DFT results

RPBE ΔSCF on r²SCAN+rVV10 geometries run on adsorbate-free Mo(110), surface Mo atom (bonded to 10 Mo, and to C of the adsorbate; 0.1 Å above the adsorbate-free surface's top heavy atom) beside intact adsorbed MeCHO, adsorption density 0.89 nm⁻² finished: binding energy of the Mo 3d5/2 photoemission line (zero at the Fermi level, calibrated using one measured line) = 227.76 eV, Mo 3d5/2 chemical shift referenced to the substrate's own Mo 3d5/2 line = -0.14 eV